DFT results

1. germanium disulfide in Pa-3, cubic: DFT (PBE) D_calc 4.106 g/cc, average nearest-neighbour interatomic distance 2.475 Å, lattice constant a 6.048 Å, mean distance between the germanium site and the 6 closest atoms 2.475 Å; vs observed: GeS2 (phase not stated): density 2.94 g/cm³ (287 K)
2. TaWC2 in C2/m: DFT (PBEsol) density of states within about 0.2 eV of the Fermi energy 0.344 states/eV per atom
3. NaFe2S4 in P2/m: DFT (PBE) mean atomic volume 18.6 A^3/atom
4. P2Se3Y4 in P-6m2, hexagonal: MACE-MPA-0 (machine-learned potential) mean atomic volume 27.4 A^3/atom